Simulation summary

| formula | case | method | remark | shortest Mn-Al distance from the solute [Å] | shortest Mn-Ti distance from the solute [Å] | Hirshfeld magnetic moment of the Mn solute [Bohr magnetons] | Voronoi volume of the Mn solute [Å³] |
|---|---|---|---|---|---|---|---|
| Mn_Sc substitutional defect at the Al<sub>3</sub>Sc(111)/Ti(0001) coincidence-lattice interface | most favourable solute site, one atom per 0.87 nm² of interface, 1:4 surface-cell matching, twisted by 0°, Ti lattice strained -1.6% and -1.6% | r²SCAN | an idealized interface, with no sites tried inside the Ti | 2.74 | 2.98 | 3.46 | 16.2 |